First-principles data

r²SCAN+rVV10 with HSE06 band edges run on Al2Te5 in C2/m finished: p type limit above valence band = -0.26 eV, n type limit below conduction band = 0.36 eV
r²SCAN with HSE06 band edges run on Mg2SnGeN4 in Pmn21 finished: p type limit above valence band = 1.14 eV, n type limit below conduction band = -0.08 eV
r²SCAN with HSE06 band edges run on SrLaGa₃O₇ in No. 35 finished: p type limit above valence band = 2.05 eV, n type limit below conduction band = 0.88 eV
r²SCAN with HSE06 band edges run on K₂AgSb₃O₉ in No. 201 (remark: only lower bounds) finished: p type limit above valence band = 0.48 eV, n type limit below conduction band = 0.87 eV